Calculated properties

We ran DFT (PBEsol) on SnGeSi4 (Imm2) (-2.25% biaxial strain in the (001) plane, other dimensions held) and found that its wavenumber of the lowest-lying optical phonon at the Brillouin zone centre (negative if imaginary) is 63.16 cm-1.

When HfPtS4 (P2/m) is calculated with PET-OMat-S+D3(BJ) (machine-learned potential), the wavenumber of the lowest-lying optical phonon at the Brillouin zone centre (negative if imaginary) is -41.78 cm-1.